Q: What does HSE06-D3(BJ) give for the band of the Si-O stretch of OH bonded to Si (mixed with the antisymmetric Si-O stretch of OH bonded to Si; bend of OH bonded to Si; the higher in wavenumber of 2 such; one mode per cell) on a-SiO2 (4.1 OH/nm²) (simulation cell of 1.5 nm²) (remark: one small patch, and a learned potential made the glass)?
A: The mean bond length ⟨r⟩ of the stretching bonds is 1.593 Å.

Task: estimate the rev-vdW-DF2 result for the band of the antisymmetric Mo-O stretch of O bonded to Mo (one mode per cell) at the reacting site before the step O-H* + O-MoO2Cl* → (O)2MoO2* + HCl (earlier: MoO2Cl2 binds at O-H and loses Cl as HCl) on amorphous InGaZnO4 with 6.9 OH per nm² (1.2 nm² cell) (remark: one small patch, and a learned potential made the glass).
Answer: mean bond length ⟨r⟩ of the stretching bonds 1.720 Å

Q: What does rev-vdW-DF2 give for the band of the antisymmetric Ge-H stretch of GeH3 bonded to Si (one mode per cell) at the reacting site after the step GeH4(g) → GeH3* + H* (at the two atoms of one dimer (bare Si and bare Sn)) on bare Si(001)-2×1 (simulation cell of 2.4 nm²) (remark: the product may have lower forms)?
A: The mean bond length ⟨r⟩ of the stretching bonds is 1.541 Å.

Task: estimate the DFT-PBEsol result for the band of the antisymmetric N-H stretch of hydrogen-bonded NH2 bonded to Si (one mode per cell) at the reacting site after the step Ru(chd)(CO)3 → Ru(chd)(CO)2* + CO (chd = 1,3-cyclohexadiene) on β-Si3N4(0001) with 6.0 NH2/nm² and 6.0 NH/nm² (simulation cell of 1.5 nm²) (remark: the product may have lower forms).
Answer: mean bond length ⟨r⟩ of the stretching bonds 1.020 Å

Q: What does DFT-PBEsol give for the band of the symmetric Mo-C stretch of CH bonded to two C and three Mo (mixed with the Mo-C stretch of C bonded to three C and Mo; one mode per cell) at the reacting site after the step Pt(MeCp)Me3 → Pt(MeCp)Me2* + Me* on bare Mo(110) (1.1 nm² cell) (remark: other bonds also changed, which the equation doesn't show; the product may have lower forms)?
A: The mean bond length ⟨r⟩ of the stretching bonds is 2.381 Å.

Task: estimate the rev-vdW-DF2 result for the band of the antisymmetric Ru-C stretch of CH bonded to two C and Ru (mixed with the skeletal bend at CH bonded to two C and Ru; 2 modes per cell) at the reacting site after the step RuCp2 → Ru(C5H5)* + C5H5* on bare Al(111) (1.1 nm² cell) (remark: the product may have lower forms).
Answer: mean bond length ⟨r⟩ of the stretching bonds 2.262 Å

Q: What does rev-vdW-DF2 give for the band of the antisymmetric Si-C stretch of CH3 bonded to Si (mixed with the rock of CH3 bonded to Si; one mode per cell) at the reacting site after the step SiMe3Cl → SiMe3* + Cl* on pristine (0001) facet of alpha-Al2O3 (simulation cell of 1.4 nm²) (remark: other bonds also changed, which the equation doesn't show; the product may have lower forms)?
A: The mean bond length ⟨r⟩ of the stretching bonds is 1.864 Å.

Task: estimate the rev-vdW-DF2 result for the band of the O-H stretch of weakly hydrogen-bonded OH bonded to three La (the lower in wavenumber of 2 such; one mode per cell) at the reacting site after the step O-H* + HfCl4 → O-HfCl3* + HCl on hydroxylated hexagonal La2O3(0001) with 10.0 × 10¹⁴ OH per cm² (simulation cell of 1.2 nm²) (remark: one of several forms of this termination; the product may have lower forms).
Answer: mean bond length ⟨r⟩ of the stretching bonds 0.980 Å

Task: estimate the r2SCAN+rVV10 result for the band of the Ru-O stretch of O bonded to C and Ru (one mode per cell) at the reacting site after the step CoCp(CO)2 → Co(C5H5)(CO)* + CO* on bare Ru(0001) (1.0 nm² cell) (remark: the product may have lower forms).
Answer: mean bond length ⟨r⟩ of the stretching bonds 2.195 Å, Cartesian force constant of the bonded pair projected onto the bond axis 5.6 eV/Å² and share of the assigned vibration in the band 74 %

Task: estimate the DFT-PBEsol result for the band of the O-H stretch of hydrogen-bonded OH bonded to Hf (one mode per cell) at the reacting site before the step O-H* + HfCl4 → O-HfCl3* + HCl on amorphous HfO2 with 6.7 OH per nm² (1.2 nm² cell) (remark: one small patch, and a learned potential made the glass).
Answer: mean bond length ⟨r⟩ of the stretching bonds 0.985 Å

Task: estimate the rev-vdW-DF2 result for the band of the W-O stretch of O bonded to Mo and W (mixed with the Mo-O stretch of O bonded to Mo and W; one mode per cell) at the reacting site after the step MoOCl4 → MoOCl3* + Cl* on clean (110) surface of tungsten (simulation cell of 1.1 nm²) (remark: the product may have lower forms).
Answer: mean bond length ⟨r⟩ of the stretching bonds 1.904 Å